Crystal, Symmetry, Case, Functional, Result
Al3 Pd1 Sc3 Si2, "P-62m, hexagonal", (21-30) surface plane, r2SCAN+rVV10, surface energy 1.67 J/m2
C1 N1 Th2, "R-3m, rhombohedral", (10-17) surface plane, DFT (r2SCAN), surface energy 1.17 J/m2
tetragonal Nb3Si, -, -, "a learned potential, on slabs that it relaxed and DFT didn't", "mean surface energy of the equilibrium shape, from slabs that a learned potential relaxed and DFT didn't 2.764 J/m²; share of the equilibrium shape on its main form of face, from slabs that a learned potential relaxed and DFT didn't 23 %; flatness of the equilibrium shape, from slabs that a learned potential relaxed and DFT didn't 1; elongation of the equilibrium shape, from slabs that a learned potential relaxed and DFT didn't 1.04; sphericity of the equilibrium shape, from slabs that a learned potential relaxed and DFT didn't 0.98"
Ir2Si, Pnma, dilute Mn solute, DFT (r2SCAN), heat of solution of Mn -0.67 eV; heat of solution of Mn at saturation 0.49 eV; change of volume by one atom of Mn 1.0 Å³